{"formula": "amorphous C65B28H7 at 3.063 g/cm³", "xc": "r²SCAN+rVV10", "remark": "a learned potential made the glass; the glass is under strong stress; this method failed its lab check; its conductivities tend to be low", "vibrational thermal conductivity at 600 K in the Allen–Feldman model [W/m·K]": 3.16}
{"formula": "amorphous tin indium tungsten oxide (Sn₀.₄₇In₀.₄₄W₀.₀₉O₁.₈₇)", "xc": "r²SCAN+rVV10", "remark": "a learned potential made the glass; this method failed its lab check; its conductivities tend to be low", "vibrational thermal conductivity at 600 K in the Allen–Feldman model [W/m·K]": 0.850}